At the TASK on r²SCAN geometries level, InAs (F-43m) with a substitutional chlorine concentration of 1.1×10²¹ cm⁻³ (6.25% of the arsenic sublattice) (periodic array of neutral dopants, at the undoped r2SCAN+rVV10 lattice, site symmetry mm2, no spin-orbit coupling) (remark: not checked against measurements) shows a theoretical intrinsic band gap of the host material of 0.654 eV. According to DD-r²SCAN, the P-vacancy pair (P_Si–V_Si) in low quartz (silicon(IV) oxide) (N↑ − N↓ equivalent to 2 μB at q = +1 and 1 μB at q = 0) (remark: one vibration describes it poorly; such barriers missed their lab check, and real ones can be far lower) has a classical barrier for electron capture at charge state +1 (configuration-coordinate diagram) of 1.48 eV, a Marcus barrier for conduction-band electron capture by the +1 charge state of 0.50 eV and a Marcus-theory energy barrier to hole capture, initial charge 0 of 0.01 eV. At the HISS level, C interstitial near the interface of SiO2 on the (0001) and (000-1) faces of 4H-SiC, model 3 (4.8 Å into the amorphous SiO2 from interface 1, the Si face, (0001), of 4H-SiC against SiO2, bonded to 1 O + 1 Si at charge +2, bonded to 1 O + 2 Si at charge -2, Fermi level at the VBM of 4H-SiC, against graphite) (remark: one site in one model; includes a wider rearrangement of the stack; the defect moves or rebonds away from this site; not checked against measurements) shows a defect formation energy in charge state 0 of 4.37 eV. At the r²SCAN-D4/SMD//B3LYP-D4 level, the aqueous oxidation of the Ge-Ge bond of Ge(OH)3-GeH3 (a cluster model of germanium) by peracetic acid with HF (3 further explicit waters, etchant at 1 mol/L, its parts already together, multistep oxidation) (remark: this method missed its lab check) shows a G_rel of the 3rd intermediate (adduct, T = 25 °C, zero at isolated reactants) of 39.8 kJ mol⁻¹, a Gibbs energy of the fourth transition state relative to the separated reactants (Ge-O forms, Ge-Ge breaks, O-O breaks and H transfer, 25 °C) of 45.9 kJ/mol and a free energy of the product complex with respect to the isolated reactants at 25 °C of -358.2 kJ mol⁻¹. According to LC-ωPBE-D3(BJ)/SMD//B3LYP-D4, the breaking of the silicon–silicon bond in SiH3-SiH3 (a molecular model of silicon) by the OH⁻ ion in water (cluster-continuum, 1 added explicit waters, etchant at 1 M, addition–elimination via an adduct) (remark: this method missed its lab check; with so few waters the separated reactants lie too high, so the etchant seems too reactive) has a G_rel of the reactant complex (RC) at 25 °C, with the infinitely separated reactants set to zero of 27.5 kJ mol⁻¹, a Gibbs free energy of the first transition state (Si-O bond formation) relative to the separated reactants at 25 °C of 40.0 kJ mol⁻¹, a G_rel of the 1st intermediate (adduct, T = 25 °C, referenced to separated reactants) of 16.5 kJ mol⁻¹, a G(TS2) − G(separated reactants) for the Si–Si bond-breaking step at 25 °C of 35.2 kJ mol⁻¹, a second-intermediate free energy referenced to the free reactants (bond broken, entering group bonded to the centre, 25 °C) of 11.9 kJ mol⁻¹ and a free energy of the H-transfer transition state TS3 relative to the isolated reactants at 25 °C of 12.2 kJ mol⁻¹. According to RPBE//rev-vdW-DF2, CCCH2O* + O* -> CCCHO* + OH* on Ir (100) has an activation energy relative to the separately adsorbed reactants of 1.22 eV. According to DD-r²SCAN, Co on Ga's site in beta-Ga2O3 (space group C2/m) (on the Ga site with 6 O neighbours at a mean 2.00 Å, net spin 2 μB at charge 0 and 3 μB at charge -1, in a metastable form at charge 0) (remark: a lower electronic state was found; the host also self-traps holes; such values missed their lab check) has an emission FWHM at 0 K for hole capture in charge state -1 of 0.56 eV. At the r²SCAN level, a Ga atom (bonded to 4 O; 3.24 Å from the defect) at interstitial H (charge -1; as H on metal; nearest metals Ga at 1.5 Å, Ga at 2.7 Å, Ga at 2.8 Å, Ga at 3.2 Å and Zn at 3.3 Å) in amorphous InGaZnO4 with a low mass density of 5.53 g cm⁻³ (remark: not checked against measurements; a learned potential made the glass; usually not the lowest form at this charge; includes a lasting rearrangement of the glass; without the cell's charged background, about 0.2 eV higher per unit of positive charge; with the core hole its sign may differ) shows a ΔEB(Ga 1s, initial state) with respect to the pristine-film Ga average of -0.21 eV and an initial-state Ga 1s core-level binding energy shift relative to the same atom in the defect-free structure of -0.44 eV.